Calculated properties

OFR2 predicts that Li5PTe (P4/mmm) (remark: doubtful) has a hole mass (harmonic mean over directions) of 0.510 m_e.
DD-r2SCANH predicts that C7H7Cl2CuN7 (P-1) has a net magnetic moment of 0.04 μB/atom.
MS0 gives CaV2O6 (C2/m) (-1.5% uniaxial strain along [010]) (remark: doubtful) a mean electron effective mass of 6.36 m_e.
DFT (LDA) predicts that MnNi5 (P-62m) has a density of states within about 0.2 eV of the Fermi level of 1.531 states/eV per atom, a spin polarisation near the Fermi level of -13.85 % and a largest spin moment on one atom of 2.643 μB.